DFT results

Within HSE, the neutral V(Si) defect (next to 3 Mn, 1 Si and 5 Y) in Y2MnSi2 in C2/m, No. 12 (vs. pure elements, 30 atoms/cell) (remark: doubtful: it includes the strain energy of another functional's geometry) is found to have an E_f of 2.63 eV.
Within vdW-DF2, W substituting for Nb in Zr4NbAu3 in P4/mmm (1 in 4) (remark: doubtful: it includes the strain energy of another functional's geometry) is found to have an energy of substitution of -0.03 eV.